{"compound": "Ba₂Cd₃Bi₄", "space_group": "Cmce", "method": "r²SCAN+rVV10", "net magnetic moment μ [μB per atom]": 0.00}
{"compound": "perovskite strontium molybdate(IV)", "space_group": "Pm3̄m", "system": "(110) surface plane", "method": "r2SCAN meta-GGA", "E_surf [J/m^2]": 1.43}